| Formula | System | Functional | Remark | Result |
|---|---|---|---|---|
| water-induced Si–O bond scission in aqueous SiF3-OSi(OH)3 (a molecular model of SiO2) | 2 further explicit waters, in pure water, associative path | DLPNO-CCSD(T)/CBS//B3LYP-D4 plus ωB97M-V/SMD solvation | this method missed its lab check; the change with temperature is unreliable | decadic logarithm of the Eyring–Polanyi rate per bond in s⁻¹ at 80 °C in neat water 4.7; decadic logarithm of the Eyring–Polanyi rate per bond in s⁻¹ at 160 °C in neat water 4.5 |
| germanium Ge-Ge bond oxidation (aqueous, oxidizer Br2, cluster model Ge(GeH3)(OH)2-GeH3) | 3 further explicit waters, etchant at 1 mol/L, one-step oxidation | LC-ωPBE-D3(BJ)/SMD//B3LYP-D4 | this method missed its lab check; the change with temperature is unreliable; ωB97M-V's barriers for Ge and SiGe are far above those from measured etch rates | decadic logarithm of the Eyring–Polanyi rate per bond in s⁻¹ at 80 °C with etchant at 1 mol dm⁻³ -2.9 |
| aqueous cleavage of the Si-Si bond of SiH(OSiH3)(SiH3)-SiH3 (a cluster model of silicon's native oxide) by OH⁻ with N(CH3)4⁺ | 3 further explicit waters, etchant at 1 mol/L, its parts already together, associative path | PBE0-D3(BJ)/SMD//B3LYP-D4 | this method missed its lab check; the change with temperature is unreliable; rough, as its top isn't a saddle | log10(k_Eyring/s⁻¹) per bond at 80 °C with 1 mol/L pre-associated etchant 7.3 |
| the aqueous cleavage of the Ge-Ge bond of Ge(OH)3-GeH3 (a cluster model of germanium) by water (helped by H3PO4) | 3 further explicit waters, etchant at 1 mol/L, associative path | PBE0-D3(BJ)/SMD//B3LYP-D4 | this method missed its lab check; the change with temperature is unreliable; ωB97M-V's barriers for Ge and SiGe are far above those from measured etch rates | decadic logarithm of the Eyring–Polanyi rate per bond in s⁻¹ at 80 °C with etchant at 1 mol dm⁻³ -11.6; decadic logarithm of the Eyring–Polanyi rate per bond in s⁻¹ at 160 °C with etchant at 1 mol dm⁻³ -9.0 |
| aqueous reaction in which H2SO5 oxidizes the silicon–silicon bond of Si(OH)F-Si on an edge of the hydrogen-capped ten-silicon cage representing the silicon (100) face | 3 further explicit waters, etchant at 1 mol/L, its parts already together, multistep oxidation | PBE0-D3(BJ)/SMD//B3LYP-D4 | this method missed its lab check; the change with temperature is unreliable; a lower path may exist | log10(k_Eyring/s⁻¹) per bond at 80 °C with 1 mol/L pre-associated etchant 1.4; log10(k_Eyring/s⁻¹) per bond at 130 °C with 1 mol/L pre-associated etchant 1.4 |
| rupture of the Si–N linkage of SiF3–NH2 (a molecular model of silicon nitride) on reaction with the F⁻ ion in water | 3 further explicit waters, etchant at 1 mol/L, associative path | PBE0-D3(BJ)/SMD//B3LYP-D4 | this method missed its lab check; the change with temperature is unreliable; ωB97M-V's Si-N barriers are far below those from measured etch rates | decadic logarithm of the Eyring–Polanyi rate per bond in s⁻¹ at 80 °C with etchant at 1 mol dm⁻³ 6.2 |
| Ge-H bond of GeH3-H cleaved by HF with H3O⁺ in water | 3 further explicit waters, etchant at 1 mol/L, its parts already together, direct path with no adduct | DLPNO-CCSD(T)/CBS//B3LYP-D4 plus ωB97M-V/SMD solvation | this method missed its lab check; the change with temperature is unreliable; ωB97M-V's barriers for Ge and SiGe are far above those from measured etch rates | log10(k_Eyring/s⁻¹) per bond at 80 °C with 1 mol/L pre-associated etchant -10.1 |
| HF attack on a Ti(OH)3-OTi(OH)3 cluster representing TiO2 with Ti–O bond rupture in aqueous medium | 6 further explicit waters, etchant at 1 mol/L, a path on which the metal first binds the new group | ωB97M-V/C-PCM//B3LYP-D4 | this method missed its lab check; the change with temperature is unreliable; the metal has fewer neighbors than in many solids, so may react far more easily than its film; the metal may hold too few waters; ωB97M-V's barriers on metals are below measured ones; forms with a further bridge, which can be much lower, were left out | decadic logarithm of the Eyring–Polanyi rate per bond in s⁻¹ at 80 °C with etchant at 1 mol dm⁻³ 4.2 |
| water-induced Si–O bond scission in aqueous Si(OH)2F-OSi(OH)3 (a molecular model of SiO2) | no further explicit waters, etchant at 1 mol/L, associative path | PBE0-D3(BJ)/SMD//B3LYP-D4 | this method missed its lab check; the change with temperature is unreliable | decadic logarithm of the Eyring–Polanyi rate per bond in s⁻¹ at 80 °C in neat water -6.6; decadic logarithm of the Eyring–Polanyi rate per bond in s⁻¹ at 160 °C in neat water -4.0 |
| reaction in which H3PO4 cleaves the Ta–N bond of TaO(OH)2-NHTaO(OH)2, a model fragment of an oxidised tantalum nitride surface, in an aqueous medium | 3 further explicit waters, etchant at 1 mol/L, a path on which the metal first binds the new group | PBE0-D3(BJ)/SMD//B3LYP-D4 | this method missed its lab check; the change with temperature is unreliable; another path, with a much lower barrier, may be taken instead; rough, as its top isn't a saddle; the metal has fewer neighbors than in many solids, so may react far more easily than its film; the metal may hold too few waters; ωB97M-V's barriers on metals are below measured ones; forms with a further bridge, which can be much lower, were left out | decadic logarithm of the Eyring–Polanyi rate per bond in s⁻¹ at 80 °C with etchant at 1 mol dm⁻³ 7.3; decadic logarithm of the Eyring–Polanyi rate per bond in s⁻¹ at 160 °C with etchant at 1 mol dm⁻³ 8.5 |
| aqueous oxidation of the Si(OH)F-Si back bond at an edge site of an H-capped Si10 cluster modelling silicon (100), by H2O2 with HF | 3 further explicit waters, etchant at 1 mol/L, its parts already together, multistep oxidation | ωB97M-V/C-PCM//B3LYP-D4 | this method missed its lab check; the change with temperature is unreliable | log10(k_Eyring/s⁻¹) per bond at 80 °C with 1 mol/L pre-associated etchant 0.5 |
| aqueous reaction SiF2NH(SiH2NH)3 (ring cluster model of silicon nitride) + OH⁻ with Si–N cleavage at SiF2-NH | 3 further explicit waters, etchant at 1 mol/L, associative path | ωB97M-V/C-PCM//B3LYP-D4 | this method missed its lab check; the change with temperature is unreliable; ωB97M-V's Si-N barriers are far below those from measured etch rates | decadic logarithm of the Eyring–Polanyi rate per bond in s⁻¹ at 80 °C with etchant at 1 mol dm⁻³ 4.0 |
| cleavage of the Si–O bond in Si(C2H5)(CH3)2-OSiH3 (a model cluster for a silylated oxide or low-k dielectric) by aqueous HF2⁻ | 3 further explicit waters, etchant at 1 mol/L, associative path | PBE0-D3(BJ)/SMD//B3LYP-D4 | this method missed its lab check; the change with temperature is unreliable | decadic logarithm of the Eyring–Polanyi rate per bond in s⁻¹ at 80 °C with etchant at 1 mol dm⁻³ -3.0 |
| Si-H bond of Si(SiH3)2F-H, a model cluster for silicon, oxidized by aqueous peroxyacetic acid in the presence of HF | 3 further explicit waters, etchant at 1 mol/L, its parts already together, multistep oxidation | r2SCAN-D4/SMD//B3LYP-D4 | this method missed its lab check; the change with temperature is unreliable | log10(k_Eyring/s⁻¹) per bond at 80 °C with 1 mol/L pre-associated etchant 4.4 |
| the aqueous cleavage of the Si-Si bond of Si(SiH3)3-SiH3 (a cluster model of silicon) by OH⁻ | 3 further explicit waters, etchant at 1 mol/L, associative path | ωB97M-V/C-PCM//B3LYP-D4 | this method missed its lab check; the change with temperature is unreliable | decadic logarithm of the Eyring–Polanyi rate per bond in s⁻¹ at 80 °C with etchant at 1 mol dm⁻³ 3.8 |
| H2O2-mediated Sc-N cleavage of cluster Sc(OH)2(H2O)-NHSc(OH)2(H2O) (modelling ScN) in aqueous solution, O-O bond kept | 3 further explicit waters, etchant at 1 mol/L, a path on which the metal first binds the new group | LC-ωPBE-D3(BJ)/SMD//B3LYP-D4 | this method missed its lab check; the change with temperature is unreliable; the metal has fewer neighbors than in many solids, so may react far more easily than its film; the metal may hold too few waters; ωB97M-V's barriers on metals are below measured ones; forms with a further bridge, which can be much lower, were left out | decadic logarithm of the Eyring–Polanyi rate per bond in s⁻¹ at 80 °C with etchant at 1 mol dm⁻³ 4.5 |
| aqueous cleavage of the Si-B bond of SiH2(OH)-BH3⁻ (a cluster model of boron-doped silicon) by acid hydrolysis with H3O⁺ | 3 further explicit waters, etchant at 1 mol/L, direct path with no adduct | ωB97M-V/C-PCM//B3LYP-D4 | this method missed its lab check; the change with temperature is unreliable; probably too high, as the hydronium must stay beside the bond | decadic logarithm of the Eyring–Polanyi rate per bond in s⁻¹ at 80 °C with etchant at 1 mol dm⁻³ 3.5; decadic logarithm of the Eyring–Polanyi rate per bond in s⁻¹ at 160 °C with etchant at 1 mol dm⁻³ 3.7 |
| aqueous cleavage of the Si-N bond of Si(OSiH3)2(NH2)-NHSiH3 (a cluster model of silicon oxynitride) by HO2⁻ (keeping its O-O bond) | 3 further explicit waters, etchant at 1 mol/L, associative path | ωB97M-V/C-PCM//B3LYP-D4 | this method missed its lab check; the change with temperature is unreliable; probably overstates the barrier, as another protonated group would leave first; ωB97M-V's Si-N barriers are far below those from measured etch rates | decadic logarithm of the Eyring–Polanyi rate per bond in s⁻¹ at 80 °C with etchant at 1 mol dm⁻³ 5.3 |
| oxidative attack of HO2⁻ on the Si–Si bond of the Si(SiH3)(OH)2–SiH3 cluster model of Si in water | 4 further explicit waters, etchant at 1 mol/L, multistep oxidation | PBE0-D3(BJ)/SMD//B3LYP-D4 | this method missed its lab check; the change with temperature is unreliable | decadic logarithm of the Eyring–Polanyi rate per bond in s⁻¹ at 80 °C with etchant at 1 mol dm⁻³ 6.5 |
| Zr–O bond cleavage in Zr(OH)F2-OZr(OH)3 (a cluster model of ZrO2) by HF together with H3O⁺ in aqueous solution | 3 further explicit waters, etchant at 1 mol/L, its parts already together, a path on which the metal first binds the new group | PBE0-D3(BJ)/SMD//B3LYP-D4 | this method missed its lab check; the change with temperature is unreliable; the metal has fewer neighbors than in many solids, so may react far more easily than its film; the metal may hold too few waters; ωB97M-V's barriers on metals are below measured ones; forms with a further bridge, which can be much lower, were left out | log10(k_Eyring/s⁻¹) per bond at 80 °C with 1 mol/L pre-associated etchant 4.2 |
| the aqueous oxidation of the Ge-Si bond of Ge(OH)-Si at a corner of a ten-atom cage cut from silicon and capped with H, as on a (111) face, with Si elsewhere (a cluster model of SiGe) by peracetic acid | 3 further explicit waters, etchant at 1 mol/L, multistep oxidation | PBE0-D3(BJ)/SMD//B3LYP-D4 | this method missed its lab check; the change with temperature is unreliable; ωB97M-V's barriers for Ge and SiGe are far above those from measured etch rates | decadic logarithm of the Eyring–Polanyi rate per bond in s⁻¹ at 80 °C with etchant at 1 mol dm⁻³ 0.1 |
| aqueous cleavage of the Si-O bond of Si(OH)3-OB(OH)3⁻ (a cluster model of borosilicate glass) by HF2⁻ with NH4⁺ | 3 further explicit waters, etchant at 1 mol/L, its parts already together, associative path | PBE0-D3(BJ)/SMD//B3LYP-D4 | this method missed its lab check; the change with temperature is unreliable | log10(k_Eyring/s⁻¹) per bond at 80 °C with 1 mol/L pre-associated etchant 4.4 |
| reaction of aqueous HF with the B(NH2)(OH)–NHB(NH2)2 cluster (BN model) breaking the B–N bond | 3 further explicit waters, etchant at 1 mol/L, associative path | PBE0-D3(BJ)/SMD//B3LYP-D4 | this method missed its lab check; the change with temperature is unreliable; probably overstates the barrier, as another protonated group would leave first | decadic logarithm of the Eyring–Polanyi rate per bond in s⁻¹ at 80 °C with etchant at 1 mol dm⁻³ 5.9 |
| Si-C bond of SiF3-C6H5 cleaved by water in aqueous solution (a cluster model of an as-made or plasma-treated low-k film) | 3 further explicit waters, in pure water, associative path | ωB97M-V/C-PCM//B3LYP-D4 | this method missed its lab check; the change with temperature is unreliable | decadic logarithm of the Eyring–Polanyi rate per bond in s⁻¹ at 80 °C in neat water -7.4; decadic logarithm of the Eyring–Polanyi rate per bond in s⁻¹ at 160 °C in neat water -5.2 |
| Si–Si bond scission by OH⁻ in water for the silicon model cluster Si(SiH3)F2–SiH3 | 4 further explicit waters, etchant at 1 mol/L, associative path | DLPNO-CCSD(T)/CBS//B3LYP-D4 plus ωB97M-V/SMD solvation | this method missed its lab check; the change with temperature is unreliable | decadic logarithm of the Eyring–Polanyi rate per bond in s⁻¹ at 80 °C with etchant at 1 mol dm⁻³ 6.7 |
| the aqueous oxidation of the Ge-H bond of Ge(SiH3)3-H (a cluster model of SiGe) by H2O2 with HCl | 3 further explicit waters, etchant at 1 mol/L, its parts already together, one-step oxidation | LC-ωPBE-D3(BJ)/SMD//B3LYP-D4 | this method missed its lab check; the change with temperature is unreliable; ωB97M-V's barriers for Ge and SiGe are far above those from measured etch rates | log10(k_Eyring/s⁻¹) per bond at 80 °C with 1 mol/L pre-associated etchant -9.9 |
| aqueous hydrolysis of the silicon–nitrogen bond by H2O in silicon nitride modeled as the SiF3-NHSiH3 cluster | 4 further explicit waters, in pure water, associative path | DLPNO-CCSD(T)/CBS//B3LYP-D4 plus ωB97M-V/SMD solvation | this method missed its lab check; the change with temperature is unreliable; rough, as its top isn't a saddle; ωB97M-V's Si-N barriers are far below those from measured etch rates | decadic logarithm of the Eyring–Polanyi rate per bond in s⁻¹ at 80 °C in neat water 7.0; decadic logarithm of the Eyring–Polanyi rate per bond in s⁻¹ at 160 °C in neat water 6.5 |
| Si-O bond cleavage in Si(CH2OH)(OH)2-OSiH3 by HF2⁻ in water (cluster model of a low-k film or silane monolayer) | 3 further explicit waters, etchant at 1 mol/L, associative path | PBE0-D3(BJ)/SMD//B3LYP-D4 | this method missed its lab check; the change with temperature is unreliable | decadic logarithm of the Eyring–Polanyi rate per bond in s⁻¹ at 80 °C with etchant at 1 mol dm⁻³ 4.5 |
| the aqueous cleavage of the Mo-N bond of MoO2(OH)-NHMoO2OH (a cluster model of the oxidised surface of a nitride of Mo) by OH⁻ | 3 further explicit waters, etchant at 1 mol/L, hydrolysis | PBE0-D3(BJ)/SMD//B3LYP-D4 | this method missed its lab check; the change with temperature is unreliable; the metal has fewer neighbors than in many solids, so may react far more easily than its film; the metal may hold too few waters; ωB97M-V's barriers on metals are below measured ones; forms with a further bridge, which can be much lower, were left out | decadic logarithm of the Eyring–Polanyi rate per bond in s⁻¹ at 80 °C with etchant at 1 mol dm⁻³ 12.2 |
| Si-Ge bond breaking by OH⁻(aq) in SiGe modeled as a Si(GeH3)(OH)F-GeH3 cluster | 3 further explicit waters, etchant at 1 mol/L, associative path | r2SCAN-D4/SMD//B3LYP-D4 | this method missed its lab check; the change with temperature is unreliable; ωB97M-V's barriers for Ge and SiGe are far above those from measured etch rates | decadic logarithm of the Eyring–Polanyi rate per bond in s⁻¹ at 80 °C with etchant at 1 mol dm⁻³ 6.8 |
| breaking of the Si-Si bond by HF2⁻ in aqueous solution (silicon below its native oxide modeled as the cluster Si(OSiH3)(SiH3)2-SiH3) | 3 further explicit waters, etchant at 1 mol/L, associative path | ωB97M-V/C-PCM//B3LYP-D4 | this method missed its lab check; the change with temperature is unreliable | decadic logarithm of the Eyring–Polanyi rate per bond in s⁻¹ at 80 °C with etchant at 1 mol dm⁻³ -0.2 |
| the aqueous cleavage of the Si-N bond of Si(NHSiH3)2(NH2)-NH2 (a cluster model of silicon nitride) by HF with H3O⁺ | 3 further explicit waters, etchant at 1 mol/L, its parts already together, associative path | LC-ωPBE-D3(BJ)/SMD//B3LYP-D4 | this method missed its lab check; the change with temperature is unreliable; rough, as its top isn't a saddle; ωB97M-V's Si-N barriers are far below those from measured etch rates | log10(k_Eyring/s⁻¹) per bond at 80 °C with 1 mol/L pre-associated etchant 7.0 |